formula; space group; functional; calculated Eg [eV]
IrAsS4; C2/m, monoclinic; DFT-HSE06; 0.92